[HSE06] NaSr2SbO (P4/mmm, tetragonal), carriers: both: smallest HSE06 direct gap between the top two valence bands near the band edge = 0.24 eV, averaged effective mass of the heavier carrier type with the HSE06 hybrid functional = 0.21 m_0